DFT results

Calculations on Al5In2GaSb4As4 in P1, no. 1 with PBEsol yield an excess enthalpy over a mechanical mixture of Cm Al5Ga3Sb4As4 and Cm Al5In3Sb4As4 of 2.915 meV per atom.
With LDA, we obtain for Al5InGa2Sb4As4 in P1, no. 1 (remark: doubtful: it includes the strain energy of another functional's geometry) an excess enthalpy over a mechanical mixture of Cm Al5Ga3Sb4As4 and Cm Al5In3Sb4As4 of 4.708 meV per atom.